## Ta4ZnPd5 (Cmmm)
PBEsol results
Debye temperature from elastic wave velocities: 293.6 K

## CuLa$_2$AsS$_5$ (Ima2, no. 46)
PBEsol results
transverse acoustic velocity v$_T$ in polycrystalline form: 2.642 km/s
Debye temperature from elastic wave velocities: 322.4 K

## Co$_2$YGe$_2$ (I4/mmm, no. 139), (001)-plane biaxial strain: +1.5%
r2SCAN results
DOS within ~0.2 eV of E$_F$: 0.641 states/eV per atom
E$_{strain}$: 5.209 meV per atom
mean in-plane stress (negative in compression): 3.284 GPa

## Sc$_2$SiGeTe$_6$ (R3, no. 146)
LDA results
remark: without LO-TO splitting
maximum zone-center phonon frequency (no LO-TO splitting): 413 cm^-1

## Ca2ZnNSb (P4/mmm)
vdW-DF3-opt2 results
remark: without LO-TO splitting
maximum zone-center phonon frequency (no LO-TO splitting): 487 cm^-1

## Sn2AsS (R-3m), -3.6% uniaxial strain along [11-20], other dimensions held
PET-OMat-S (machine-learned potential) results
remark: without LO-TO splitting
maximum zone-center phonon frequency (no LO-TO splitting): 169 cm^-1

## HfGe$_3$Zr$_4$N$_2$ (Fmmm, no. 69)
MACE-MPA-0 (machine-learned potential) results
remark: doubtful: it relaxed to a cell whose proportions differ from the given one's by over 8%
Voigt–Reuss–Hill shear modulus: 46.47 GPa
VRH-averaged elastic modulus E: 122.2 GPa
Voigt-Reuss-Hill Poisson ratio ν$_{VRH}$: 0.315
longitudinal sound velocity v$_l$ (polycrystalline): 4.843 km/s
transverse acoustic velocity v$_T$ in polycrystalline form: 2.516 km/s
Debye temperature from elastic wave velocities: 320.8 K

## AuAgGe$_2$Se$_2$S$_4$ (Cm, no. 8)
optB88-vdW results
DOS within ~0.4 eV of E$_F$: 0.429 states/eV per atom

## Cd2HgS3 (P-4m2)
HSE06 results
calculated energy band gap: 1.47 eV

## AlSc$_2$K$_3$Sb$_3$H$_3$ (R3, no. 146)
HISS+SOC results
remark: doubtful
orientationally averaged effective hole mass (harmonic average): 2.530 m_e

## Al$_3$Ni$_2$Rh (P4/mmm, no. 123)
HSE06 results
DOS within ~0.2 eV of E$_F$: 0.301 states/eV per atom

## SnHgAg$_2$S$_4$ (I$\bar{4}$2m, no. 121), under uniaxial strain of -0.5% in the [001] direction
HISS results
calculated minimum vertical band gap: 1.537 eV
E$_{strain}$: 0.062 meV per atom
longitudinal stress in uniaxial tension (+) or compression (−): -0.161 GPa
experimental value: unstrained SnHgAg2S4 (wurtzite-stannite, Pmn21): band gap = 1.32 eV